Measurements on AlPO4 (α-quartz type, P3121) find a longitudinal speed of sound of 5.29 km/s (298 K, Hill average from single-crystal constants, ultrasonic pulse), a transverse speed of sound of 3.55 km/s (298 K, Hill average from single-crystal constants, ultrasonic pulse) and a Debye temperature of 492.5 K (298 K, from elastic constants, ultrasonic pulse). Calculations on AlPO4-31 in R-3 with DFT-r2SCAN yield a bulk over shear modulus of 1.39, a longitudinal sound speed of 4.33 km/s, a transverse sound speed of 2.62 km/s, a mean sound speed of 2.90 km/s, a Debye temperature of 332 K and a minimum lattice thermal conductivity of 0.79 W/(m K).

With r²SCAN + SOC, we obtain for orthorhombic NaGe2N3 in #36 a r2SCAN gap with the coupling of 3.07 eV.

Calculations on CuAg5Zn2 in Amm2 with DFT-r2SCAN yield an electrons per atom (filled shells, Cu 3d) of 9.8, a band centre from the Fermi level (filled shells, Cu 3d) of -2.63 eV, an electrons per atom (filled shells, Ag 4d) of 9.9, a band centre from the Fermi level (filled shells, Ag 4d) of -5.13 eV, an electrons per atom (filled shells, Zn 3d) of 10 and a band centre from the Fermi level (filled shells, Zn 3d) of -7.70 eV.

With r²SCAN+U, we obtain for YCoFeO5 in P21/c an electron effective mass of 16.00 electron masses.

With r²SCAN shifted to the HSE06 gap, we obtain for Li4Mo5O17 in P-1 an onset of direct absorption at 1 per μm of 4.57 eV, a calculated onset above band gap of 0.05 eV, an onset of direct absorption at 10 per μm of 4.90 eV, a direct absorption at 589 nm of 0.00 per μm and an efficiency of an ideal solar cell 0.5 μm thick by direct absorption of 0.0 %.

Calculations on Zn2In2Sn in P2/m with DFT-r2SCAN yield a states at the Fermi level of 0.38 per eV per atom.

Calculations on SrEu(OH)2I2 in Cm with r²SCAN shifted to the HSE06 gap yield an onset of direct absorption at 1 per μm of 3.29 eV, a calculated onset above band gap of 0.61 eV, an onset of direct absorption at 10 per μm of 7.02 eV, a direct absorption at 589 nm of 0.00 per μm and an efficiency of an ideal solar cell 0.5 μm thick by direct absorption of 2.4 %.

Calculations on rhombohedral rubidium copper chloride (RbCuCl2) in #166 with r²SCAN+rVV10 yield a formation energy of -1.35 eV per atom.

With DFT-r2SCAN, we obtain for monoclinic Rb2TiSi6O15 in #9 an electron density of states mass of 21 m_e, an effective density of conduction states at 300 K of 2.4e+21 per cm³, a distance to the next conduction band of 0.00 eV, a hole mass of 10 m_e, a hole density of states mass of 12 m_e and an effective density of valence states at 300 K of 9.9e+20 per cm³.

With r²SCAN+rVV10, we obtain for triclinic C8H9N5O2S in #2 a volume of 9.9 Å³ per atom.

Calculations on orthorhombic niobium phosphide (Nb3P2) in #62 with DFT-r2SCAN yield a states at the Fermi level per eV per atom of its element (Nb 4d) of 0.75 and a states at the Fermi level per eV per atom of its element (P 3p) of 0.085.

With r²SCAN+rVV10, we obtain for triclinic C13H12Cl2FeN3O3 in #2 a mean Bader charge (N) of -1.36 e, a mean Bader charge (H) of 0.14 e, a mean Bader charge (Fe) of 1.72 e, a mean Bader charge (C) of 0.43 e, a mean Bader charge (O) of -1.20 e and a mean Bader charge (Cl) of -0.63 e.

With DFT-r2SCAN, we obtain for tetragonal strontium hafnium oxide in #99 a volume of 14.0 Å³ per atom.

Experimentally, Li3N (P6/mmm) has a band gap of 2.2 eV (300 K). With DFT-HSE06, we obtain for alpha-trilithium nitride a calculated least direct gap of 2.22 eV and a calculated band gap with spin-orbit coupling of 2.00 eV.

Calculations on monoclinic Sc4Bi2SbSe in #10 with r²SCAN+rVV10 yield an electrons per atom (filled shells, Sc 3d) of 1.8, a band centre from the Fermi level (filled shells, Sc 3d) of -2.66 eV, an electrons per atom (filled shells, Bi 6s) of 1.7, a band centre from the Fermi level (filled shells, Bi 6s) of -11.41 eV, an electrons per atom (filled shells, Bi 6p) of 4.0 and a band centre from the Fermi level (filled shells, Bi 6p) of -2.82 eV.

With r²SCAN+U, we obtain for CrSn2O5 in P-1 a magnetic moment of 0.00 μB per atom.

With r²SCAN+U shifted to the HSE06 gap, we obtain for orthorhombic copper magnesium cobalt oxide (CuMgCoO4) in #74 a calculated onset above band gap of 0.29 eV, an onset of direct absorption at 10 per μm of 3.03 eV, a direct absorption at 589 nm of 0.00 per μm and an efficiency of an ideal solar cell 0.5 μm thick by direct absorption of 9.7 %.

Calculations on tetragonal NaBa4Ga2B8O18Br3 in #102 with DFT-r2SCAN yield an energy above hull of 0.0 meV/atom, a cohesive energy of 6.01 eV/atom and a density of 4.25 g/cm³.

Calculations on hexagonal Hf-Zn-Bi compound Hf6ZnBi2 in #189 with DFT-r2SCAN yield a calculated band gap of 0.00 eV.

With DFT-r2SCAN, we obtain for monoclinic Ag-Au-Al compound Ag2AuAl in #12 a formation energy of -0.14 eV per atom.

Calculations on tetragonal Ni-Cu-Au compound NiCu6Au in #123 with DFT-r2SCAN yield a resistivity times mean free path along worst axis of 11.3 ×10⁻¹⁶ Ω m².

With DFT-r2SCAN, we obtain for rhombohedral europium platinum boride (Eu3Pt7B2) in #166 a resistivity times mean free path along worst axis of 45.4 ×10⁻¹⁶ Ω m² and a spin polarisation of current of -56 %.

Calculations on tetragonal Fe-Ir-Pt compound Fe2IrPt in #123 with DFT-r2SCAN yield a mean Bader charge (Fe) of 0.80 e, a mean Bader charge (Ir) of -0.81 e and a mean Bader charge (Pt) of -0.79 e.

With DFT-r2SCAN, we obtain for YNpGe2O8 in I-4m2 a magnetic moment of 0.17 μB per atom.